[r2SCAN] amorphous In-Ga-Zn-O (In:Ga:Zn = 1:4:1), Ga atom (with a share of the trapped electrons; neighbours O at 1.88, 1.90 and 1.91 Å; nearest metal Ga at 2.44 Å; 2.62 Å from the defect) at an O vacancy holding one H (charge -1; as H on metal; the missing O was bonded to 1 In, 2 Ga and 1 Zn; nearest metals Ga at 1.7 Å, Zn at 2.1 Å, In at 2.3 Å, Ga at 2.6 Å and Ga at 3.4 Å) (remark: such values missed their lab check; a learned potential made the glass; metals trap two of the electrons, and in HSE06 such forms are almost never as stable as charge +1; includes a lasting rearrangement of the glass): quadrupole coupling C_Q of ⁷¹Ga = -16.1 MHz, field-gradient asymmetry η = 0.89